First-principles data

model 2 of the a-SiO2/a-InGaZnO4 interface with a nearby oxygen vacancy, z = 1.7 Å into amorphous SiO2, with z = 0 at interface 1 / HSE (remark: one site in one model; includes a wider rearrangement of the stack; this method missed its lab check) / Et − Ev (+2/0), a-InGaZnO4: 2.22 eV
C-on-O substitutional defect near the amorphous Al2O3/amorphous InGaZnO4 heterointerface, z = 1.2 Å into amorphous InGaZnO4, with z = 0 at interface 1 / TASK (remark: one site in one model; one charge is only metastable; the glass itself may hold the carrier; includes a wider rearrangement of the stack; the same calculation in HSE06 missed its lab check) / Et − Ev (+4/+3), a-InGaZnO4: 3.44 eV
interstitial O near the a-HfO2/a-InGaZnO4 interface, 1.8 Å into the amorphous HfO2 from interface 1, bonded to 3 Hf at charge +2, bonded to 1 Ga + 2 Hf + 1 In at charge -2 / HISS (remark: one site in one model; a metastable level in HSE06; the defect moves or rebonds away from this site; not converged with the cell's size; the same calculation in HSE06 missed its lab check) / Et − Ev (+2/+1), a-InGaZnO4: 2.50 eV